Computed values

ReMoTe4 (R3m, No. 160); DFT (LDA); density of states within about 0.2 eV of the Fermi level: 0.660 states/eV per atom